Simulation summary

We ran DD-PBE0 on HSE06 geometries on the complex formed by lanthanum-site hafnium and an oxygen vacancy defect in hexagonal La2O3 in P-3m1, no. 164 (charge 0, spin 1/2, on the O site with 4 La at a mean 2.39 Å, about Cs symmetry, nucleus: La with 7 O at 2.36 to 2.69 Å, 3.9 Å from the atom with the most spin, mean of 2 alike) (remark: hardly checked against measurements for such a metal; this charge is never the stable one; the orbital term is left out, and may be large; the isotropic part lacks core polarization) and found that its A_iso(¹³⁹La) is 7.70 MHz and its axial component T of the ¹³⁹La A-tensor (A∥ = a_iso + 2T) is 0.41 MHz.